{"formula": "Y2MgNi2", "sg": "P4/mbm", "xc": "r2SCAN meta-GGA", "volume per atom [Å3/atom]": 20.2}
{"formula": "hexagonal Co2Ge", "xc": "r2SCAN meta-GGA", "volume per atom [Å3/atom]": 11.5}